First-principles data

Q: What does r2SCAN+rVV10 give for an unsupported 8-cation-layer ZrO2 (112) slab cleaved from the tetragonal P42/nmc phase (hkl in the 3.6 × 3.6 × 5.2 Å cell setting, NH-for-O substitution at 1 per 37 Å² on each face) (remark: not checked against measurements)?
A: The magnitude of the in-plane cation–anion polar displacement at the film center is 0.023 angstrom and the out-of-plane polar displacement of cations relative to anions at the film centre (magnitude) is 0.000 angstrom.